DFT results

formula & space group & case & method & remark & result \\
\hline
GaAl2N3 & Cc & Al vacancy, site 4a at 0 0.25 0.5, in the growth that favours it most & r2SCAN with HSE06 band edges & - & formation energy with the Fermi level at midgap 7.43 eV \\
wurtz-stannite CdAg$_{2}$GeS$_{4}$ & - & N atom occupying a S lattice site, site at 0 0.38 0.87, multiplicity 2, Wyckoff letter a & HSE & - & charge-state transition level (0/-) referenced to the VBM 0.67 eV; charge-state transition level (0/-) under the CBM 1.09 eV \\
AlN & P42/mnm & interstitial Al, in the growth that favours it most & r2SCAN with HSE06 band edges & - & formation energy with the Fermi level at midgap 3.73 eV \\
monoclinic Ga$_{3}$LaCaS$_{7}$ & #4 & N atom occupying a S lattice site, site at 0.3 0.62 0.73, multiplicity 2, Wyckoff letter a & r2SCAN with HSE06 band edges & further charges may be stable & luminescence band width at room temperature for capture of an electron by the defect with charge 0 0.42 eV \\